Simulation summary

| Crystal | Symmetry | Functional | Remark | Result |
|---|---|---|---|---|
| As6 O11 Sr2 | P1 | r2SCAN | - | mean Bader basin volume (Sr) 17.2 Å³; mean Bader basin volume (As) 17.4 Å³; mean Bader basin volume (O) 14.7 Å³ |
| Cl6 Ge1 K2 Sr1 | R3 | HSE06 | - | computed band gap 4.9 eV |
| Cu1 Ga1 Ni14 | Amm2 | r2SCAN | - | quadrupole coupling size (Ga) 6.52 MHz; highest NQR line (Ga) 3.37 MHz |
| Mg2Pd3Sb2 | R3m | r2SCAN | - | absorption of a small sphere in water (400 to 700 nm) 17 μm²/μm³; absorption of a small sphere in water (700 to 1350 nm) 13 μm²/μm³ |
| I1 O6 Rb1 Ti1 | P312 | r2SCAN | - | electron mass (in the ab plane) 0.68 m_e; electron mass (along c) 7.5 m_e |
| Sc5VRu6 | Cmmm | r2SCAN | - | electrons per atom (filled shells, Sc 3d) 1.8; band centre from the Fermi level (filled shells, Sc 3d) -1.90 eV; electrons per atom (filled shells, V 3d) 3.7; band centre from the Fermi level (filled shells, V 3d) -2.08 eV; electrons per atom (filled shells, Ru 4d) 7.5; band centre from the Fermi level (filled shells, Ru 4d) -1.91 eV |
| Ba1 Ge1 Ir1 Zn2 | P4/mmm | r2SCAN | - | field gradient Vzz (Ba) -1.23 ×10²¹ V/m²; field gradient's asymmetry (Ba) 0.00; quadrupole coupling size (Ba) 7.04 MHz; highest NQR line (Ba) 3.52 MHz; field gradient Vzz (Zn) -15.8 ×10²¹ V/m²; field gradient's asymmetry (Zn) 0.26 |
| Ga1 Pd2 Pt8 | C2/m | r2SCAN | - | mean Bader basin volume (Pd) 14.0 Å³; mean Bader basin volume (Pt) 16.0 Å³; mean Bader basin volume (Ga) 9.9 Å³ |
| Rb3SrCe2O6 | C2/m | r2SCAN+U | - | electrons per atom (filled shells, O 2p) 5.0; band centre from the Fermi level (filled shells, O 2p) -3.33 eV |
| Cl2 H6 N2 Zn1 | Ima2 | r2SCAN+rVV10 | - | nearest neighbours (N–H) 1.02 Å; nearest neighbours (Zn–N) 2.00 Å; nearest neighbours (Zn–Cl) 2.25 Å |
| copper(II) selenide | P63mc | r2SCAN | - | permittivity at 633 nm (ε1) -6.0; permittivity at 633 nm (ε2) 1.5 |
| Au3 Ho3 Sb4 | I-43d | r2SCAN | 4f levels left out | computed least direct gap 0.93 eV; computed band gap with spin-orbit coupling 0.69 eV; computed least direct gap with spin-orbit coupling 0.80 eV |